crystal	symmetry	system	method	remark	defect formation energy [eV]
Mg6LaCu2	P4/mmm	neutral missing magnesium atom (v_Mg) (site 3 of 3), 72-atom host supercell, chemical potentials taken from the elemental phases	PET-OMat-S (machine-learned potential)	-	1.0
NiCu11Sn4	Pmm2	neutral tin antisite on the copper site (Sn_Cu) (site 1 of 6), 32-atom host supercell, chemical potentials taken from the elemental phases	GGA-PBEsol	doubtful	1.4
SrZrGeO5	C2/c	neutral missing oxygen atom (v_O) (site 1 of 3), 32-atom host supercell, chemical potentials taken from the elemental phases	GGA-PBEsol	-	6.8
Ag3AuS2	C2/c	neutral Ag vacancy (12-fold site), 24-atom cell, from the pure elements	HSE	doubtful: it includes the strain energy of another functional's geometry	0.8
HfNb2TiO8	Pm	neutral missing oxygen atom (v_O) (site 1 of 8), 24-atom host supercell, chemical potentials taken from the elemental phases	HSE	doubtful: it includes the strain energy of another functional's geometry	5.4
TaNbCo2Cu2	Cm	neutral missing copper atom (v_Cu) (next to 1 Co and 5 Cu), 36-atom host supercell, chemical potentials taken from the elemental phases	HSE	doubtful: it includes the strain energy of another functional's geometry	0.7
SiSn	Pmm2	neutral oxygen at an interstitial site (O_i), 24-site supercell, μ_Si at the Si-rich limit	r2SCAN+rVV10	-	-3.5
YPd4P2	P42/mnm	neutral Pd-on-P antisite, 28-atom cell, from the pure elements	GGA-PBEsol	-	2.0